DFT results

Crystal	Symmetry	Case	Theory	Remark	Density of states N(E) averaged over approximately E_F ± 0.4 eV [states/eV per atom]
LaYGa₂	P4/mmm	Hg_{Ga}, 1 in every 16 substituted	r2SCAN+SOC	-	0.541
CoAl₃	Cmcm	neutral v_{Al} (12-fold site), cell size N_atoms = 24	DFT (r2SCAN)	doubtful: the cells may be in different spin or electronic states, so their differences needn't come from the stated change	0.328